Computed values

formula & system & theory & remark & electric quadrupole interaction constant C_Q(⁶⁷Zn) [MHz] & EFG asymmetry parameter η \\
\hline
InGaZnO4 in the amorphous phase & Zn atom (bonded to 4 O; 3.98 Å from the defect) at interstitial H (charge +1; as a hydroxyl; nearest metals Zn at 2.3 Å, Zn at 2.6 Å, Zn at 2.6 Å, Zn at 2.7 Å and Ga at 2.8 Å) & DFT (r2SCAN) & such values missed their lab check; a learned potential made the glass & 15.7 & 0.54 \\